Formula; Space group; System; Theory; Remark; Total energy minus that of the Cm configuration in which 100% of pairs are unlike [meV per atom]
Ag2S3SnTeZn; No. 8; Cm order with 50% unlike pairs; PET-OMat-S (machine-learned potential); -; 33.34
AgLi2S3SeTa; No. 1; -; DFT-LDA; doubtful: it includes the strain energy of another functional's geometry; 201.0
Ag3AuZn; No. 8; Cm order with 56% unlike pairs; N12; doubtful: it includes the strain energy of another functional's geometry; 10.42
CdGeRb4SnZn; No. 8; Cm order with 50% unlike pairs; HSE06 hybrid DFT; doubtful: it includes the strain energy of another functional's geometry; 3.011
BrCsI; No. 12; C2/m order with 100% unlike pairs; HSE06 hybrid DFT; -; -16.80